| Formula | Symmetry | Case | Functional | Remark | Result |
|---|---|---|---|---|---|
| atomic H adsorbed on Al-terminated RuAl(100) precovered with 20.5 H per nm² | - | 1.07 nm² cell | r2SCAN+rVV10//rev-vdW-DF2 | the same calculation in rev-vdW-DF2 missed its lab check on clean surfaces | energy of formation from H₂(g) 0.03 eV; ΔE_ads relative to the clean surface (positive = weaker adsorption) 0.13 eV |
| non-crystalline In–Ga–Zn oxide with [In]:[Ga]:[Zn] = 2:1:3 | - | O atom (bonded to 1 In, 1 Ga and 1 Zn at 1.87 to 2.12 Å), defect-free, quenched sample 4 | DFT (r2SCAN) | such values missed their lab check; a learned potential made the glass | ¹⁷O C_Q 5.74 MHz; asymmetry parameter of the nuclear quadrupole interaction 0.28 |
| cubic Y2O3 | Ia-3 | F on O's site next to Zr on Y's site, charge -2, on the Y site with 6 O at 2.25 to 2.33 Å | DFT (r2SCAN) | such values missed their lab check, which had only other elements; the ground state's spin is unsure | initial-state Y 3d BE shift vs. pristine bulk (one atom, 2.1 Å from defect center) -0.45 eV; initial-state Y 3d BE shift vs. pristine bulk (one atom, 2.3 Å from defect center) -0.32 eV; initial-state Y 3d BE shift vs. pristine bulk (one atom, 3.0 Å from defect center) -0.58 eV; initial-state Y 3d BE shift vs. pristine bulk (one atom, 3.9 Å from defect center) -0.32 eV; initial-state Y 3d BE shift vs. pristine bulk (one atom, 4.0 Å from defect center) -0.61 eV; initial-state Y 3d BE shift vs. pristine bulk (one atom, 4.2 Å from defect center) -0.25 eV |
| GaSb | #216 | in shear on (001) along [110], other stresses relaxed | RPBE | - | shear component of the Cauchy stress at an imposed shear strain of 21% 5.62 GPa; shear component of the Cauchy stress at an imposed shear strain of 24.5% 6.01 GPa; shear component of the Cauchy stress at an imposed shear strain of 28% 6.24 GPa; shear component of the Cauchy stress at an imposed shear strain of 31.5% 6.11 GPa |
| (0001) surface of GaN with an Cl : top-Ga ratio of 3 : 4 | - | reaction Ga* + Cl* + HI(g) → GaI* + HCl(g) at a top Ga atom (originally bonded to 3 N and 2 Cl), 1.05 nm² cell | RPBE//r2SCAN+rVV10 | not checked against measurements; the polar slab has an unscreened field | reaction energy of ligand uptake -0.10 eV |
| gaseous Zr(vinyl)4 | - | name: tetravinylzirconium | G0W0@ωB97X-D3(BJ)//ωB97X-D3(BJ) | not checked against measurements | IE of occupied level 1, numbered from the top with degenerate levels merged 9.2 eV; IE of occupied level 2, numbered from the top with degenerate levels merged 9.5 eV; IE of occupied level 3, numbered from the top with degenerate levels merged 9.9 eV; IE of occupied level 4, numbered from the top with degenerate levels merged 10.4 eV; IE of occupied level 5, numbered from the top with degenerate levels merged 10.7 eV; IE of occupied level 6, numbered from the top with degenerate levels merged 13.6 eV |
| alpha-Al₂O₃ | - | V_O-Hf_Al, charge 0, spin 1/2, about C1 symmetry, nucleus: O with 4 Al at 1.86 to 2.02 Å, 3.01 Å from the atom with the most spin | DD-PBE0 on HSE06 geometries | - | isotropic hyperfine interaction with the oxygen-17 nucleus -30.7 MHz; uniaxial hyperfine constant b of the oxygen-17 nucleus (A∥ = a + 2b) -3.81 MHz; eQV_zz/h at the ¹⁷O nucleus 2.61 MHz; ∫(ρ↑ − ρ↓) dV over the atom's Voronoi cell 0.029 electrons |
| SiO₂/4H-SiC(112̄0) | - | C atom (bonded to 1 C at 1.57 Å and 3 Si at 1.93 to 1.95 Å; 1.7 Å from the defect's centre; 3.9 Å into the 4H-SiC from the interface) at a Si vacancy (charge +1; spin moment 1 μB; 5.3 Å into the 4H-SiC from the interface) in a stack | r2SCAN ΔSCF on HSE06 geometries | atoms' shifts narrowly missed their lab check; one small model of the interface; the mean of any spin-split line; atoms move off their sites | XPS binding-energy shift of C 1s from the same atom's defect-free value 1.05 eV |
| aqueous conversion of [Bi(C10H12N2O8)(H2O)2]⁻ (dodecahedral, singlet, ligand bound by 2 amine N and 4 carboxyl O) to [Bi(C10H12N2O8)(H2O)]⁻ (capped trigonal prismatic, singlet, ligand bound by 2 amine N and 4 carboxyl O) | - | balanced by liquid water; ligand, in any protonation state: ethylenediaminetetraacetate | PBE0-D3(BJ)/SMD//B3LYP-D4 with no outer waters | not checked against measurements | ΔG°(25 °C) -8.8 kJ/mol |
| zeta-Nb₂O₅ | - | point defect La_Nb | DFT (r2SCAN) | this charge state isn't settled | QTAIM charge of the La atom with the defect in the +4 charge state 2.27 e |
| surface step NH₃* + F* → NH₂* + HF* on an Rh(111) slab carrying 11.9 preadsorbed F atoms per nm² | - | 1.01 nm² cell | rev-vdW-DF2 | this method missed its lab check on clean surfaces' barriers; an adsorbed state may be short-lived; the layer rearranges into a higher form than its reference, and a lower one may exist; the barrier may be too high, as the path starts above the reactants' lowest state; the saddle has no imaginary mode on a rigid slab | reverse reaction barrier with respect to separately adsorbed products 1.64 eV |
| monoclinic HfO₂ | #14 | W_Hf-Mg_Hf, charge +1, spin 1/2, about C1 symmetry, nucleus: W with 7 O at 1.80 to 2.24 Å, part of the defect, 3.7 Å from the atom with the most spin | DD-PBE0 on HSE06 geometries | this charge is never the stable one | ∫(ρ↑ − ρ↓) dV over the atom's Voronoi cell -0.001 electrons |
| reaction Al(CH₃)₂Cl* + ZrF₄* → Al(CH₃)₂ClF* + ZrF₃* on Al-terminated D023-ZrAl₃(110) | - | - | harmonic transition-state theory on optB88-vdW//rev-vdW-DF2 | the same calculation in rev-vdW-DF2 missed its lab check on barriers; only an estimate, as no saddle converged; further bonds break past the saddle | log₁₀(k1/s⁻¹), forward step, per site with θ = 1 for each adsorbed reactant, T = 200 °C -1.1; log₁₀(k1/s⁻¹), forward step, per site with θ = 1 for each adsorbed reactant, T = 300 °C 1.5; log₁₀(k1/s⁻¹), forward step, per site with θ = 1 for each adsorbed reactant, T = 400 °C 3.3; log10 of the reverse reaction rate per site in s⁻¹ at unit coverages and 300 °C 4.3 |
| zinc-blende ZnS(110), with one H2S for each top Zn, a third of them split into SH and H | - | Cl atom (bonded to Mo; one of 2 alike) of intact adsorbed MoO2Cl2, coverage 0.82 per nm² | HSE06 ΔSCF on r2SCAN+rVV10 geometries | not checked against measurements; the surface is metastable, as it has a lower form | Cl 2p3/2 BE shift (reference: Cl attached to Mo in MoO₂Cl₂ vapor) -3.04 eV |
| an extra W atom in amorphous GeSe | - | mean over cells' lowest sites | PBEsol on r2SCAN geometries | not checked against measurements; a learned potential made the glass | (+/3+) transition level above the valence band 0.07 eV; (0/+) donor level above the valence band 0.30 eV |
| non-crystalline In–Ga–Zn oxide with [In]:[Ga]:[Zn] = 1:3:6 | - | Ga atom (bonded to 4 O; 3.65 Å from the defect) at interstitial H (charge -1; as a hydroxyl; nearest metals Zn at 2.5 Å, Ga at 2.5 Å, Zn at 2.5 Å, Ga at 2.7 Å and Zn at 3.0 Å) | DFT (r2SCAN) | such values missed their lab check; a learned potential made the glass; metals trap two of the electrons, and in HSE06 such forms are almost never as stable as charge +1; includes a lasting rearrangement of the glass | nuclear quadrupole coupling constant C_Q of ⁷¹Ga -10.9 MHz; asymmetry parameter of the nuclear quadrupole interaction 0.13 |
| zero-bias junction of w-AlN(0001) with Ti-terminated TiN(111) on both sides | - | 8 cation planes thick, rock-salt TiN strained to fit the film, abrupt single-domain model, with 2/3 N added for each outermost cation at its top interface | r2SCAN+rVV10 | not checked against measurements; an electrode reconstructed | difference in electron barrier height averaged over both contacts (upward minus downward polarisation) -0.30 eV; net energy change on reversing the polarization from down to up -3.34 J/m²; V_top for equally stable P↑ and P↓ states (first order) 1.23 V |
| clean Al(110) surface after addition of 1.1 F/nm² | - | recoil ejection of F from the surface, kick along the outward normal to the F atom, which has 1 F-Al bond to the surface and is outermost, 0.90 nm² cell at 0 K, one trajectory after a recoil of 6.581 eV | r2SCAN molecular dynamics | the fragment may still share charge with the slab where its flight was stopped | E_kin,⊥ of the F atom at 74.97 fs 1.11 eV |
| amorphous In-Ga-Zn oxide (In:Ga:Zn = 1:1:4) | - | O atom (bonded to 2 In and 2 Zn; 3.34 Å from the defect) at an O vacancy holding two H (charge 0; as two H on metals; the missing O was bonded to 1 In, 1 Ga and 2 Zn; nearest metals Ga at 1.8 Å, Zn at 2.1 Å, In at 2.4 Å, Zn at 2.6 Å and Ga at 3.3 Å) | LAK on r2SCAN geometries | such values missed their lab check; a learned potential made the glass | ¹⁷O C_Q 3.01 MHz |
| amorphous In-Zn-O with In:Zn = 1:1 | - | In atom (bonded to 6 O; 3.51 Å from the defect) at interstitial H (charge -1; as H on metal; nearest metals In at 1.8 Å, In at 2.7 Å, Zn at 2.9 Å, In at 2.9 Å and Zn at 3.5 Å) | HSE06 on r2SCAN geometries | such values missed their lab check, which had only other elements; a learned potential made the glass; the structure isn't a minimum in HSE06; usually not the lowest form at this charge | QCC C_Q for In-115 95 MHz |
| extra Co atom in OSG (SiCOH) in which one quarter of the bridges are CH₂ | - | Fermi level at mid-gap | DD-PBE0 on r2SCAN geometries | not checked against measurements; the glass is a bond-switching model | energetically favoured charge state 1 e |
| clean GaP(110) | - | reaction PH2C(CH3)3(g) → PHC(CH3)3* + H* (dissociative adsorption; PHC(CH3)3 goes to the Ga atom and H to the P atom) at two bonded surface atoms (bare Ga and bare P), 1.25 nm² cell | transition-state theory on r2SCAN+rVV10 | this method missed its lab check on barriers | log10(k/s⁻¹) from the adsorbed state at 400 °C 3.8; log10(k/s⁻¹) from the adsorbed state at 550 °C 5.5; log10(k/s⁻¹) from the adsorbed state at 700 °C 6.7 |
| (101̄0) surface of β-Si₃N₄ terminated by NH₂ (4.5 nm⁻²) and NH (4.5 nm⁻²) | - | etch step (*N)2SiF2 + H2O(g) → (*N)SiF2(OH) + *NH (H2O breaking the Si-N back bond; once the site has reacted with 1 HF), 1.32 nm² cell | HSE06-D3(BJ)//r2SCAN+rVV10 | r2SCAN+rVV10 missed its lab check on barriers; a lower path may exist | reaction barrier measured from the adsorbed initial state 2.06 eV; relative TS energy (separated reactants = 0) 1.39 eV; Ea (reverse) 1.75 eV |
| pristine Ir(111) surface | - | reaction Mo(CO)6 → Mo(CO)5* + CO* (dissociative adsorption), 1.02 nm² cell | RPBE//r2SCAN+rVV10 | not checked against measurements; other bonds change too | overall reaction energy, from the separated reactants to the product -1.49 eV |